r2SCAN meta-GGA run on (Ga0.979Dy0.021)2O3 (C2/m, no. 12), disordered solid solution finished: volume per atom = 10.6 Å³/atom
r2SCAN with HSE06 band edges run on zinc selenite (Pnma, no. 62), Zn self-interstitial (Zn_i) (remark: further charges may be stable) finished: ZPL (h⁺ capture at q = +1) = 2.73 eV, reorganization energy for hole capture by the q = +1 defect = 1.06 eV, peak emission energy Eem for hole capture at charge +1 (if radiative) = 1.67 eV, emission linewidth at 300 K for hole capture by the +1 charge state = 0.64 eV
r2SCAN with HSE06 band edges run on magnesium selenate (Cmcm, no. 63), Cu substitutional on Mg (Cu_Mg) finished: number of unpaired electrons per defect of charge +1 = 2, number of unpaired electrons per defect of charge 0 = 1, number of unpaired electrons per defect of charge -1 = 0.00
r2SCAN meta-GGA run on Sn6Mn6Dy (P6/mmm, no. 191), (0001)-oriented surface, 2 Sn termination above Sn finished: work function φ = 4.61 eV
r2SCAN meta-GGA run on Ga2Mg (P63/mmc, no. 194), (10-10)-oriented surface, half a plane of Mg termination above Ga finished: surface energy γ = 0.86 J m-2
HSE06 hybrid DFT run on strontium zirconate (Cmcm, no. 63), (010)-oriented surface, O termination above Zr2O2, from the bulk band edges finished: ionization potential (IP) = 6.50 eV
r2SCAN meta-GGA run on Au3In2 (P-3m1), neutral In vacancy, In-rich (remark: ends as Au on In's site beside a vacancy of Au) finished: formation enthalpy = 0.62 eV
r2SCAN with HSE06 band edges run on ferroelectric strontium bismuth tantalate, Bi-on-Sr antisite defect (Bi_Sr), growth conditions giving the lowest defect formation energy (remark: further charges may be stable) finished: E_f(q = +1, EF = E_VBM) = -2.53 eV